Calculated properties

LDA gives ordered Sc₀.₅In₀.₅N (Pmn2₁) a hole mass (harmonic mean over directions) of 1.112 m_e.
GGA-PBE predicts that CoGeTi (P-62m) (-1.5% (0001) biaxial strain) has a largest spin moment on one atom of 0.106 μB, an energy relative to the unstrained cell of 4.716 meV/atom and a mean in-plane stress, positive in tension of -3.662 GPa.
rVV10 gives Ge2In2Te5 (P-3m1) a formation energy of -0.17 eV/atom.
MACE-MPA-0+D3(BJ) (machine-learned potential) predicts that ordered HgSe₀.₂₅Te₀.₇₅ (R3m) (-0.5% uniaxial deformation along [0001]) has a volume of 33.9 Å³/atom.